{"compound": "conversion of surface-bound CH₃CH₂I to surface-bound C₂H₅ and one I adatom on Ir(111) with acac preadsorbed at an areal density of 3.1 nm⁻²", "system": "1.61 nm² cell, acac: acetylacetonate", "method": "harmonic transition-state theory on optB88-vdW//rev-vdW-DF2", "remark": "the same calculation in rev-vdW-DF2 missed its lab check on clean surfaces' barriers; the layer has a lower arrangement that the search missed; the layer rearranges into a higher form than its reference, and a lower one may exist; the search may have missed a lower arrangement of the layer; further bonds break past the saddle", "log10 of the forward rate constant in s⁻¹ (200 °C)": 0.2, "log10 of the forward rate constant in s⁻¹ (300 °C)": 2.2, "log10 of the forward rate constant in s⁻¹ (400 °C)": 3.6, "log10 of the reaction probability per collision from the gas (300 °C, if the layer doesn't block it)": -10.2}
{"compound": "reaction HCOOH* → HCO* + OH* on Ru(101̄5) precovered with 1.8 (EtCp) per nm²", "system": "surface cell area 1.69 nm²", "method": "harmonic transition-state theory on optB88-vdW//rev-vdW-DF2", "remark": "the same calculation in rev-vdW-DF2 missed its lab check on clean surfaces' barriers; an adsorbed state may be short-lived", "log10 of the forward rate constant in s⁻¹ (200 °C)": 8.7, "log10 of the forward rate constant in s⁻¹ (300 °C)": 9.5, "log10 of the forward rate constant in s⁻¹ (400 °C)": 10.0}
{"compound": "hydrogen abstraction from H₂O* by acac*, yielding OH* and Hacac*, on Rh(100)", "system": "Hacac: acetylacetone (enol), acac: acetylacetonate", "method": "harmonic transition-state theory on optB88-vdW//rev-vdW-DF2", "remark": "the same calculation in rev-vdW-DF2 missed its lab check on barriers", "log10 of the forward rate constant in s⁻¹ (200 °C, per site at unit coverages)": 10.2, "log10 of the forward rate constant in s⁻¹ (300 °C, per site at unit coverages)": 10.2, "log10 of the forward rate constant in s⁻¹ (400 °C, per site at unit coverages)": 10.2, "log10 of the backward rate constant in s⁻¹ (300 °C, per site at unit coverages)": 9.5}
{"compound": "surface reaction CH₃CCH* → CH₂CCH* + H* over θ-CuAl₂(101) (Al/Cu termination)", "method": "harmonic transition-state theory on rev-vdW-DF2", "remark": "this method missed its lab check on barriers", "log10 of the forward rate constant in s⁻¹ (200 °C)": -1.9, "log10 of the forward rate constant in s⁻¹ (300 °C)": 0.7, "log10 of the forward rate constant in s⁻¹ (400 °C)": 2.5, "log10 of the backward rate constant in s⁻¹ (300 °C, per site at unit coverages)": 3.9, "log10 of the reaction probability per collision from the gas (300 °C)": -0.4}
{"compound": "reaction Ru(tmm)(CO)3* → Ru(CH2C(CH)CH2)(CO)3* + H* on Al-terminated RuAl(100) precovered with 3.1 CH3CH(CH2)CH3 per nm²", "system": "1.61 nm² cell, tmm: trimethylenemethane", "method": "harmonic transition-state theory on RPBE//rev-vdW-DF2", "remark": "may be too fast, as any rise to the separated fragments isn't counted; the reactant is unbound in this method, so this means little", "log10 of the forward rate constant in s⁻¹ (200 °C)": -3.1, "log10 of the forward rate constant in s⁻¹ (300 °C)": -0.4, "log10 of the forward rate constant in s⁻¹ (400 °C)": 1.5}
{"compound": "the reaction Si3H8* → SiH3SiH2* + SiH3* on Co/Si-terminated CoSi(100) precovered with 13.7 Si per nm²", "system": "1.17 nm² cell", "method": "harmonic transition-state theory on optB88-vdW//rev-vdW-DF2", "remark": "the same calculation in rev-vdW-DF2 missed its lab check on clean surfaces' barriers", "log10 of the forward rate constant in s⁻¹ (200 °C)": 0.9, "log10 of the forward rate constant in s⁻¹ (300 °C)": 2.9, "log10 of the forward rate constant in s⁻¹ (400 °C)": 4.3, "log10 of the backward rate constant in s⁻¹ (300 °C, per site at unit coverages)": -7.9, "log10 of the reaction probability per collision from the gas (300 °C)": -7.9}
{"compound": "dissociation of adsorbed Al(CH₃CH(CH₂)CH₃)(cyclopentadienyl) into adsorbed Al(cyclopentadienyl) and adsorbed CH₃CH(CH₂)CH₃ on the Al-terminated (101̄1) surface of Ni₂Al₃", "method": "harmonic transition-state theory on r2SCAN+rVV10//rev-vdW-DF2", "remark": "the same calculation in rev-vdW-DF2 missed its lab check on barriers", "log10 of the forward rate constant in s⁻¹ (200 °C)": 7.3, "log10 of the forward rate constant in s⁻¹ (300 °C)": 8.3, "log10 of the forward rate constant in s⁻¹ (400 °C)": 9.1, "log10 of the backward rate constant in s⁻¹ (300 °C, per site at unit coverages)": 4.1}
{"compound": "reaction Hf(CH3)(Cp)* → Hf(CH3)* + (Cp)* on Hf/N-terminated HfN(100)", "method": "harmonic transition-state theory on r2SCAN+rVV10//rev-vdW-DF2", "remark": "the same calculation in rev-vdW-DF2 missed its lab check on barriers; DFT didn't follow the whole path", "log10 of the forward rate constant in s⁻¹ (200 °C)": -3.9, "log10 of the forward rate constant in s⁻¹ (300 °C)": -1.0, "log10 of the forward rate constant in s⁻¹ (400 °C)": 1.0, "log10 of the backward rate constant in s⁻¹ (300 °C, per site at unit coverages)": 8.5}
{"compound": "C–O bond scission in CO* to give C* and O* on Mo(110) at a precoverage of 6.2 I/nm²", "system": "surface cell area 1.12 nm²", "method": "harmonic transition-state theory on RPBE//rev-vdW-DF2", "remark": "the barrier may be too high, as the path starts above the reactants' lowest state", "log10 of the forward rate constant in s⁻¹ (200 °C)": -4.1, "log10 of the forward rate constant in s⁻¹ (300 °C)": -1.3, "log10 of the forward rate constant in s⁻¹ (400 °C)": 0.7, "log10 of the backward rate constant in s⁻¹ (300 °C, per site at unit coverages)": -8.7}
{"compound": "reaction Hf(N(CH3)2)3(Cp)* → Hf(N(CH3)2)3* + (Cp)* on Si-terminated HfSi(210) (axes b < c < a)", "method": "harmonic transition-state theory on rev-vdW-DF2", "remark": "this method missed its lab check on barriers; DFT didn't follow the whole path", "log10 of the forward rate constant in s⁻¹ (200 °C)": 7.8, "log10 of the forward rate constant in s⁻¹ (300 °C)": 8.7, "log10 of the forward rate constant in s⁻¹ (400 °C)": 9.3, "log10 of the backward rate constant in s⁻¹ (300 °C, per site at unit coverages)": -5.3, "log10 of the reaction probability per collision from the gas (300 °C)": 0.0}
{"compound": "the reaction Cu(C2H5)* → Cu(C2H4)* + H* on Al/Cu-terminated η2-CuAl(001) (axes b < c < a)", "method": "harmonic transition-state theory on RPBE//rev-vdW-DF2", "remark": "the barrier may be too low, as DFT didn't follow the whole path", "log10 of the forward rate constant in s⁻¹ (200 °C)": 4.2, "log10 of the forward rate constant in s⁻¹ (300 °C)": 5.8, "log10 of the forward rate constant in s⁻¹ (400 °C)": 6.9, "log10 of the backward rate constant in s⁻¹ (300 °C, per site at unit coverages)": 9.5}
{"compound": "the reaction AlH(CH3)2* → AlH(CH3)* + CH3* on Al-terminated Al3Ta(110) precovered with 7.2 Br per nm²", "system": "1.4 nm² cell", "method": "harmonic transition-state theory on rev-vdW-DF2", "remark": "this method missed its lab check on clean surfaces' barriers; the surface itself rearranges; the layer rearranges into a lower form than its reference; the layer has a lower arrangement that the search missed; counts from the reactant's rearranged layer; the top may be too high, as its layer is in a higher form than the reactant's; may include a further rebuilding of the surface", "log10 of the forward rate constant in s⁻¹ (200 °C)": 5.3, "log10 of the forward rate constant in s⁻¹ (300 °C)": 6.4, "log10 of the forward rate constant in s⁻¹ (400 °C)": 7.1}
{"compound": "the reaction Ni(Cp)* → Ni(cyclo[CCHCHCHCH])* + H* on Al-terminated NiAl(100)", "method": "harmonic transition-state theory on RPBE//rev-vdW-DF2", "log10 of the forward rate constant in s⁻¹ (200 °C)": -2.8, "log10 of the forward rate constant in s⁻¹ (300 °C)": -0.1, "log10 of the forward rate constant in s⁻¹ (400 °C)": 1.8, "log10 of the backward rate constant in s⁻¹ (300 °C, per site at unit coverages)": 3.2}
{"compound": "decomposition of MoO₂Cl₂* to MoOCl₂* + O* over silicon-terminated tetragonal MoSi₂(112) with preadsorbed iodine (5.6 atoms/nm²)", "system": "surface cell area 1.24 nm²", "method": "harmonic transition-state theory on optB88-vdW//rev-vdW-DF2", "remark": "the same calculation in rev-vdW-DF2 missed its lab check on clean surfaces' barriers; the surface itself rearranges; the layer rearranges into a higher form than its reference, and a lower one may exist; the search may have missed a lower arrangement of the layer; may be too fast, as any rise to the separated fragments isn't counted", "log10 of the forward rate constant in s⁻¹ (200 °C)": 7.5, "log10 of the forward rate constant in s⁻¹ (300 °C)": 8.5, "log10 of the forward rate constant in s⁻¹ (400 °C)": 9.2, "log10 of the reaction probability per collision from the gas (300 °C, if the layer doesn't block it)": 0.0}
{"compound": "SiH₄* → SiH₃* + H* on the Si-terminated CoSi₂(111) surface with 1.3 iPr-amd/nm² preadsorbed", "system": "1.49 nm² cell, iPr-amd: N,N'-diisopropylacetamidinate", "method": "harmonic transition-state theory on optB88-vdW//rev-vdW-DF2", "remark": "the same calculation in rev-vdW-DF2 missed its lab check on clean surfaces' barriers", "log10 of the forward rate constant in s⁻¹ (200 °C)": 3.7, "log10 of the forward rate constant in s⁻¹ (300 °C)": 5.1, "log10 of the forward rate constant in s⁻¹ (400 °C)": 6.0, "log10 of the backward rate constant in s⁻¹ (300 °C, per site at unit coverages)": 1.7, "log10 of the reaction probability per collision from the gas (300 °C, if the layer doesn't block it)": -6.0}
{"compound": "the reaction cyclo[CH2CH2CH2CH2CH2CH2CH2CH2]* → cyclo[CH2CH2CH2CH2CH2CH2CH2CH]* + H* on Pt(111)", "method": "harmonic transition-state theory on r2SCAN+rVV10//rev-vdW-DF2", "remark": "the same calculation in rev-vdW-DF2 missed its lab check on barriers", "log10 of the forward rate constant in s⁻¹ (200 °C)": 6.8, "log10 of the forward rate constant in s⁻¹ (300 °C)": 7.8, "log10 of the forward rate constant in s⁻¹ (400 °C)": 8.6, "log10 of the backward rate constant in s⁻¹ (300 °C, per site at unit coverages)": 5.5, "log10 of the reaction probability per collision from the gas (300 °C)": -0.1}